{"compound": "3R-GaSe", "system": "substitutional Pt on the Ga site (site 1 of 2), 1 in 14", "method": "rVV10", "total spin moment per cell [μ_B]": 1, "maximum site-projected spin moment [μ_B]": 0.317}
{"compound": "Al2SnO5", "space_group": "No. 63", "method": "HSE06 hybrid DFT", "calculated largest gap near EF [eV]": 5.190, "calculated energy gap between occupied and unoccupied states [eV]": 5.190}